According to PBEsol, the band of the O-H stretch of OH bonded to Ga (one mode per cell) on a-InGaZnO$_{4}$ (6.9 OH/nm²) (1.2 nm² cell) (remark: such values missed their lab check in r2SCAN+rVV10; one small patch, and a learned potential made the glass) has a harm. freq. of 3718 cm^-1.
At the HSE06 level, the N–H complex (N$_{\mathrm{O}}$–H$_{\mathrm{i}}$) in α-quartz SiO$_{2}$ (charge +1, spin 1/2, about C1 symmetry, nucleus: N with 1 H at 1.03 Å and 2 Si at 1.80 to 1.81 Å, part of the defect and with the most spin) shows a p-projected spin magnetization within the atom's PAW sphere of 0.571 electrons.